DFT results

Formula; Space group; Method; Remark; Energy of mixing ΔE_mix (reference states: In4Ga2P3Sb3 and In4Ga2P3As3, both in space group Cm) [meV atom⁻¹]
Ga2In4P3Sb2As; No. 8; PBEsol+D3(BJ); doubtful: it includes the strain energy of another functional's geometry; 8.345